Formula & Space group & System & Theory & DOS within ~0.2 eV of E_F [states/eV per atom] \\
\hline
(112̄0)-oriented Co₂NiSi₃ surface & P3̄m1 & 7.8 Å thick layer & r²SCAN & 0.628 \\